DFT results

| formula | case | theory | remark | result |
|---|---|---|---|---|
| ZnO (hexagonal, P63mc) with 2.78% As occupancy on the Zn site (1.2×10²¹ cm⁻³) | periodic array of neutral dopants, at the undoped r2SCAN lattice, site symmetry m | DFT (r2SCAN) | not checked against measurements; another form is close in energy, and other methods may prefer it | mean nearest-neighbor distance of As 2.047 Å; shortest nearest-neighbor distance of As 1.834 Å; longest nearest-neighbor distance of As 2.670 Å; displacement of As from the lattice site 0.15 Å; mean nearest-neighbor distance of the replaced atom in the undoped host 1.973 Å; mean linear lattice strain if the cell were freed 0.310 % |
| crystalline Si3Ge (P-4m2) with 3.8×10²⁰ cm⁻³ of As impurities at 1.04% Si-site occupancy | ordered alloy, neutral dopants (periodic supercell), site neighbored by 2 Si and 2 Ge, pristine r2SCAN lattice, site symmetry mm2 | DFT (r2SCAN) | not checked against measurements; another form is close in energy, and other methods may prefer it | mean nearest-neighbor distance of As 2.458 Å; shortest nearest-neighbor distance of As 2.427 Å; longest nearest-neighbor distance of As 2.488 Å; displacement of As from the lattice site 0.00 Å; mean nearest-neighbor distance of the replaced atom in the undoped host 2.379 Å |